monoclinic HfO2(-111) with hydroxyl coverages of 2.3 OH/nm² (terminal) and 2.3 OH/nm² (bridging), reaction O-H* + Ru(EtCp)2 → O-Ru(EtCp)* + EtCpH (first ligand exchange), surface cell area 1.31 nm²; r2SCAN+rVV10 (remark: the reference surface relaxed to a lower form); Ru-O bond length of the newly formed bond in the product 1.88 Å
methylated amorphous SiO2 as a model for SiOCH, with 2.8 Si–CH3 nm⁻² and 1.4 OH nm⁻², reaction O-H* + Ru(EtCp)(NC4H4) → O-Ru(NC4H4)* + EtCpH (Ru(EtCp)(NC4H4) = (ethylcyclopentadienyl)(pyrrolyl)ruthenium), 1.45 nm² surface unit cell; r2SCAN+rVV10 (remark: one patch of a glass that a learned potential made; the slab may have a lower form); length of the new Ru-O bond in the product 1.91 Å
a-Al2O3 (7.2 OH/nm²), reaction O-H* + RuCp2 → O-Ru(C5H5)* + CpH (RuCp2 = bis(cyclopentadienyl)ruthenium), 1.11 nm² surface unit cell; r2SCAN+rVV10 (remark: one patch of a glass that a learned potential made; the slab has a lower form); length of the new Ru-O bond in the product 2.07 Å
amorphous Ta2O5 with 4.7 OH per nm², reaction O-H* + Ru(EtCp)(NC4H4) → O-Ru(EtCp)* + pyrrole (Ru(EtCp)(NC4H4) = (ethylcyclopentadienyl)(pyrrolyl)ruthenium), 1.27 nm² cell; r2SCAN+rVV10 (remark: one patch of a glass that a learned potential made; the slab has a lower form); length of the new Ru-O bond in the product 2.17 Å